DFT results

Ti5In4 (I4/mmm); r²SCAN; closest Ti–Ti contact distance 2.81 Å; closest In–In contact distance 2.91 Å; closest Ti–In contact distance 2.92 Å
BaLaAg2Sb2 (P-3m1); r²SCAN+rVV10; interband part of Im ε(ω) at a photon energy of 0.5 eV 5.8; interband part of Im ε(ω) at a photon energy of 0.75 eV 6.8; interband part of Im ε(ω) at a photon energy of 1 eV 1.5; interband part of Im ε(ω) at a photon energy of 1.25 eV 4.4; interband part of Im ε(ω) at a photon energy of 1.5 eV 9.0; interband part of Im ε(ω) at a photon energy of 2 eV 20
Ti3Pd2Pt3 (Immm); r²SCAN; absorption cross section per particle volume (C_abs/V) for a small sphere immersed in water, 400 to 700 nm 9.1 μm²/μm³; absorption cross section per particle volume (C_abs/V) for a small sphere immersed in water, 700 to 1350 nm 4.2 μm²/μm³
NiAu2 (I4/mmm); r²SCAN; mean net atomic charge of Ni from Bader analysis 0.42 e; mean net atomic charge of Au from Bader analysis -0.21 e
C12H12AgK5N2O22S4 (P-1); r²SCAN+rVV10; mean net atomic charge of K from Bader analysis 0.89 e; mean net atomic charge of Ag from Bader analysis 0.74 e; mean net atomic charge of C from Bader analysis 0.15 e; mean net atomic charge of O from Bader analysis -1.21 e; mean net atomic charge of N from Bader analysis 0.26 e; mean net atomic charge of H from Bader analysis 0.46 e
HfTiAs (P4/nmm); r²SCAN; electron occupation of the 4p subshell per arsenic atom 3.8; centre of gravity of the occupied As 4p states with respect to the Fermi energy -4.59 eV
C5H3AgBrNO3S (C2/c); r²SCAN+rVV10; energy separation between the two highest valence bands 0.00 eV
C8H24InPSi2 (P-1); r²SCAN+rVV10; electron occupation of the 5s subshell per indium atom 1.0; centroid of the occupied In 5s PDOS (E_VBM = 0) -4.41 eV; electron occupation of the 5p subshell per indium atom 1.5; electron occupation of the 3p subshell per silicon atom 2.0; electron occupation of the 2p subshell per carbon atom 3.7; centroid of the occupied C 2p PDOS (E_VBM = 0) -4.05 eV